First-principles data

With AM05, we obtain for tetragonal ordered Cd0.5Hg0.5Te in P-4m2, #115 a mixing energy relative to HgTe and CdTe in the F-43m structure of 4.763 meV/atom.